We ran PBEsol on a layer of silicon 20 nm thick, doped with 4×10²⁰ cm⁻³ phosphorus on a substrate with 1×10¹⁸ cm⁻³ indium and annealed at 1250 °C for 0.008 s and found that its sheet resistance is 217 Ω/sq and its active dopant at the surface is 34.8 10¹⁹ cm⁻³.
When P-doped Si (35 nm, 6×10²⁰ cm⁻³) on B-doped Si (2×10¹⁷ cm⁻³) annealed for 0.001 s at 1250 °C is calculated with PBEsol, the sheet resistance is 134 Ω/sq and the active dopant at the surface is 40.5 10¹⁹ cm⁻³.